With r2SCAN+rVV10, we obtain for the band of the twist of CH2 bonded to O and Ru (mixed with the rock of CH2 bonded to O and Ru; one mode per cell) at the reacting site after the step OMe* → H2C=O* + H* (earlier: OMe is adsorbed alone) on clean Ru(0001) (1.0 nm² surface cell) (remark: the product may have lower forms) a relative weight of the specified vibration in the band of 64 %. Calculations on the band of the skeletal bend at CH bonded to two C and Ir (mixed with the antisymmetric Ir-C stretch of CH bonded to two C and Ir; the 3rd highest in wavenumber of 4 such; one mode per cell) at the reacting site after the step RuCp2 → Ru(C5H5)* + C5H5* on clean Ir(111) (1.0 nm² surface cell) with r2SCAN+rVV10 (remark: the product may have lower forms) yield a relative weight of the specified vibration in the band of 78 %. With r2SCAN+rVV10, we obtain for the band of the rock of CH3 bonded to Si (mixed with the antisymmetric Si-C stretch of CH3 bonded to Si; the 3rd highest in wavenumber of 3 such; one mode per cell) at the reacting site after the step N-H* + SiMe3Cl → N-SiMe2Cl* + CH4 on (0001)-oriented β-Si₃N₄ with 6.0 NH₂ and 6.0 NH surface species per nm² (1.5 nm² surface cell) (remark: the product may have lower forms) a relative weight of the specified vibration in the band of 49 %. Calculations on the band of the wag of CH2 bonded to two C (mixed with the twist of CH2 bonded to two C; 4 modes per cell) at the reacting site after the step O-H* + Ir(EtCp)(cod) → O-Ir(cod)* + EtCpH (cod = 1,5-cyclooctadiene) on alpha-cristobalite SiO₂ (101) surface carrying 4.9 × 10¹⁴ single silanols/cm² (1.6 nm² surface cell) with r2SCAN+rVV10 (remark: the product may have lower forms) yield a relative weight of the specified vibration in the band of 63 %. With r2SCAN+rVV10, we obtain for the band of the antisymmetric Mo-Cl stretch of Cl bonded to Hf and Mo (mixed with the skeletal bend at Mo bonded to four Cl and two O; one mode per cell) at the reacting site after the step MoCl5 → MoCl4* + Cl* on bare m-HfO₂(-111) (1.3 nm² surface cell) (remark: the product may have lower forms; less sure, as it couples to atoms that were held) a relative weight of the specified vibration in the band of 63 %. Calculations on the band of the scissor of CH2 bonded to C and Ru (mixed with the C-C stretch of CH2 bonded to C and Ru; 2 modes per cell) at the reacting site after the step Ru(dmbd)(CO)3 → Ru(dmbd)(CO)2* + CO* (dmbd = 2,3-dimethylbutadiene) on clean Mo(110) (1.1 nm² surface cell) with r2SCAN+rVV10 (remark: the product may have lower forms) yield a relative weight of the specified vibration in the band of 68 %. Calculations on the band of the Al-O stretch of OH bonded to two Al and Ru (one mode per cell) at the reacting site after the step O-H* + RuCp2 → O-Ru(C5H5)* + CpH on α-Al₂O₃(0001) (hydroxylated, bridging OH: 15.3 nm⁻²) (1.4 nm² surface cell) with r2SCAN+rVV10 (remark: the product may have lower forms; less sure, as it couples to atoms that were held) yield a relative weight of the specified vibration in the band of 79 %. With r2SCAN+rVV10, we obtain for the band of the skeletal bend at Mo bonded to Cl, two O and Si (mixed with the motion of the slab's own bonds; one mode per cell) at the reacting site after the step Si-H* + MoO2Cl2 → Si-MoO2Cl* + HCl on H/Si(111) at 1 ML coverage (one H atop each surface Si) (1.2 nm² surface cell) (remark: the product may have lower forms; less sure, as it couples to atoms that were held) a relative weight of the specified vibration in the band of 60 %. Calculations on the band of the bend of OH bonded to Ga and In (mixed with the Al-O stretch of O bonded to Al and two Zn; the 3rd highest in wavenumber of 3 such; one mode per cell) at the reacting site after the step O-H* + O-AlCl2* → (O)2AlCl* + HCl (earlier: AlCl3 monomer binds at O-H and loses Cl as HCl) on amorphous InGaZnO₄ with 6.9 OH/nm² (1.2 nm² surface cell) with r2SCAN+rVV10 (remark: one small patch, and a learned potential made the glass; other bonds also changed, which the equation doesn't show; the product may have lower forms) yield a relative weight of the specified vibration in the band of 30 %. With r2SCAN+rVV10, we obtain for the band of the rock of CH3 bonded to C (mixed with the rock of CH2 bonded to C and N; one mode per cell) at the reacting site after the step Si-H* + Hf(NEtMe)4 → Si-Hf(NEtMe)3* + HNEtMe on H:Si₀.₅Ge₀.₅(100)-2×1 with both atoms of every dimer singly H-terminated (1.2 nm² surface cell) (remark: one random arrangement of the alloy; the product may have lower forms) a relative weight of the specified vibration in the band of 45 %.